Within r2SCAN, Pb2Sn2MgSe5 in #8 is found to have an electron effective mass of 0.22 m_e.

Sn2ZrBaO7 in #5 was studied in HSE06, where its electron effective mass equals 0.46 m_e.

CaSiO3 (monocalcium silicate) in #63 was studied in r2SCAN, where its electron effective mass equals 0.72 m_e.

Within PBEsol, MgGeSbAs in I212121 (remark: doubtful: the gap is so narrow that the bands may be inverted) is found to have an electron effective mass of 0.04 m_e.

VNbRbCsN4 in #216 was studied in PBEsol, where its electron effective mass equals 0.29 m_e.

Within r2SCAN, Cd2HgSeTe2 in Cm is found to have an electron effective mass of 0.05 m_e.

Within r2SCAN, ordered K2LiAl0.5Ga0.5P2 in #23 is found to have an electron effective mass of 0.68 m_e.

LiCN4H2O in #2 was studied in r2SCAN+D4 (remark: doubtful), where its electron effective mass equals 4.97 m_e.